First-principles data

BeSeTeZn (Pmc2_1) by HSE06 hybrid DFT (remark: doubtful: it includes the strain energy of another functional's geometry) → E_mix (ref. BeZnTe2 and BeZnSe2, both Pmc21) 43.56 meV/atom